Q: What does r2SCAN meta-GGA give for tetragonal SrCd2Ga2 (I4/mmm, No. 139)?
A: The a is 4.532 Å and the unit-cell parameter c is 11.387 Å.

Q: What does RPBE give for hexagonal AlN (P63mc, No. 186) (hexagonal wurtzite, hydrostatic pressure held at 4 GPa)?
A: The a is 3.126 Å and the unit-cell parameter c is 5.006 Å.